First-principles data

Within r2SCAN+rVV10, the band of the symmetric C-H stretch of CH2 bonded to C and Ir (mixed with the antisymmetric C-H stretch of CH3 bonded to C; one mode per cell) at the reacting site before the step ZnEt* → Zn* + Et* (earlier: ZnEt2 dissociates at its bond to Et) on clean Ir(111) surface (in-plane cell area of 1.0 nm²) is found to have a bond length averaged over the stretching bonds of 1.095 angstrom.

The band of the Si-O stretch of OH bonded to Si (mixed with the motion of the slab's own bonds; the highest in wavenumber of 3 such; one mode per cell) at the reacting site after the step O-H* + SiPh(OMe)3 → O-SiPh(OMe)2* + MeOH on α-cristobalite SiO2(101) surface with 4.9 single silanol groups per nm² (in-plane cell area of 1.6 nm²) was studied in rev-vdW-DF2 (remark: the product may have lower forms), where its bond length averaged over the stretching bonds equals 1.620 angstrom.

Within rev-vdW-DF2, the band of the C-H stretch of CH3 bonded to N (the higher in wavenumber of 2 such; one mode per cell) at the reacting site after the step N-H* + Hf(NMe2)4 → N-Hf(NMe2)3* + HNMe2 on β-Si3N4(10-10) with surface densities of 4.5 nm⁻² for NH2 and 4.5 nm⁻² for NH (in-plane cell area of 1.3 nm²) (remark: the product may have lower forms) is found to have a bond length averaged over the stretching bonds of 1.102 angstrom.

Within r2SCAN+rVV10, the band of the Si-N stretch of NH2 bonded to Si (2 modes per cell) at the reacting site before the step N-H* + Hf(NEtMe)4 → N-Hf(NEtMe)3* + HNEtMe on dimerized Si(100)-(2×1) slab with one Si–NH2 and one Si–H bond per dimer (all Si–NH2 on the same side of the row) (in-plane cell area of 1.2 nm²) is found to have a bond length averaged over the stretching bonds of 1.743 angstrom and a bond-projected interatomic force constant in Cartesian coordinates of 19.9 eV/Å².

The band of the symmetric C-F stretch of CF bonded to C and two F (mixed with the skeletal bend at C bonded to C and two O; C-C stretch of C bonded to C and two O; one mode per cell) at the reacting site after the step OH* + CF3COOH → O2CCF3* + H2O on hydroxylated m-HfO2(-111) with 2.3 terminal and 2.3 bridging OH groups per nm² (in-plane cell area of 1.3 nm²) was studied in r2SCAN+rVV10 (remark: the product may have lower forms), where its bond length averaged over the stretching bonds equals 1.340 angstrom, its bond-projected interatomic force constant in Cartesian coordinates equals 24.9 eV/Å² and its contrib. of named motion to band equals 31 %.

Within rev-vdW-DF2, the band of the symmetric Ru-C stretch of CH3 bonded to three Ru (one mode per cell) at the reacting site before the step Me* + H* → CH4 (earlier: CH4 dissociates at a bond to H) on bare Ru(0001) (1.0 nm² cell) is found to have a bond length averaged over the stretching bonds of 2.286 angstrom.

Within rev-vdW-DF2, the band of the antisymmetric C-H stretch of CH3 bonded to N (the higher in wavenumber of 2 such; 11 modes per cell) at the reacting site after the step Hf(NMe2)4 → Hf(NMe2)3* + NMe2* on clean Ge(100)-p(2×2) with buckled dimers (in-plane cell area of 1.3 nm²) (remark: the product may have lower forms) is found to have a bond length averaged over the stretching bonds of 1.104 angstrom.

The band of the Mo-O stretch of O bonded to C and Mo (one mode per cell) at the reacting site after the step W(CO)6 → W(CO)5* + CO* on clean Mo(110) surface (in-plane cell area of 1.1 nm²) was studied in r2SCAN+rVV10 (remark: the product may have lower forms), where its bond length averaged over the stretching bonds equals 2.107 angstrom, its bond-projected interatomic force constant in Cartesian coordinates equals 7.3 eV/Å² and its contrib. of named motion to band equals 15 %.

Within r2SCAN+rVV10, the band of the antisymmetric Ga-N stretch of N bonded to three Ga and Si (mixed with the Ga-N stretch of N bonded to two C and Ga; the lower in wavenumber of 2 such; one mode per cell) at the reacting site after the step SiMe3(NMe2) → SiMe3* + NMe2* on GaN(10-10) (bare) (in-plane cell area of 1.0 nm²) (remark: the product may have lower forms) is found to have a bond length averaged over the stretching bonds of 2.012 angstrom, a bond-projected interatomic force constant in Cartesian coordinates of 5.1 eV/Å² and a contrib. of named motion to band of 50 %.

The band of the O-H stretch of hydrogen-bonded OH bonded to two Al (2 modes per cell) at the reacting site after the step O-SiMe3* + TiCl4 → O-TiCl3* + SiMe3Cl (earlier: SiMe3(NMe2) binds at O-H and loses NMe2 as HNMe2) on hydroxylated α-Al2O3(0001) surface with 15.3 bridging OH groups per nm² (in-plane cell area of 1.4 nm²) was studied in PBEsol (remark: the product may have lower forms), where its bond length averaged over the stretching bonds equals 0.979 angstrom.

Within r2SCAN+rVV10, the band of the O-H stretch of hydrogen-bonded OH bonded to two Zn (one mode per cell) at the reacting site after the step O-H* + O-ZnEt* → (O)2Zn* + C2H6 (earlier: ZnEt2 binds at O-H and loses Et as C2H6) on amorphous InGaZnO4 with 6.9 OH per nm² (1.2 nm² cell) (remark: one small patch, and a learned potential made the glass; the product may have lower forms) is found to have a bond length averaged over the stretching bonds of 0.970 angstrom, a bond-projected interatomic force constant in Cartesian coordinates of 46.0 eV/Å² and a H···O hydrogen-bond length of 2.16 angstrom.